Computed values

According to r²SCAN, rhombohedral KBiS2 [#166] has an electronic permittivity by r2SCAN of 6.93.

At the r²SCAN level, Si2O3(OH)2·2H2O [Cc] shows an electronic permittivity by r2SCAN of 1.95.

According to r²SCAN, cooperite (PtS) has an electronic permittivity by r2SCAN of 12.94.

According to r²SCAN, tetragonal Li2CuVS4 [#82] has an electronic permittivity by r2SCAN of 8.67.

At the r²SCAN level, LiGaS2 [Pna21] shows an electronic permittivity by r2SCAN of 4.55.

According to r²SCAN, trigonal Rb2PbF6 [#164] has an electronic permittivity by r2SCAN of 2.29.

According to r²SCAN, tetragonal Li3SbS4 [#121] has an electronic permittivity by r2SCAN of 4.18.

At the r²SCAN level, MgZn2BeTe4 [I-4] shows an electronic permittivity by r2SCAN of 6.82.

At the r²SCAN level, trigonal KAu3S2 [#164] shows an electronic permittivity by r2SCAN of 6.39.

At the r²SCAN level, orthorhombic Na3VO4 [#31] shows an electronic permittivity by r2SCAN of 2.55.

At the r²SCAN level, monoclinic ScAl(OH)6 [#4] shows an electronic permittivity by r2SCAN of 2.92.

At the r²SCAN level, trigonal La2PtO2 [#164] shows an electronic permittivity by r2SCAN of 7.66.

At the r²SCAN level, rhombohedral RaThBr6 [#148] shows an electronic permittivity by r2SCAN of 3.73.

At the r²SCAN level, tetragonal KAlO2 [#122] shows an electronic permittivity by r2SCAN of 2.58.

According to r²SCAN, TlCaF3 [Pm-3m] has an electronic permittivity by r2SCAN of 2.75.

According to r²SCAN, orthorhombic Be2B2O5 [#37] has an electronic permittivity by r2SCAN of 2.85.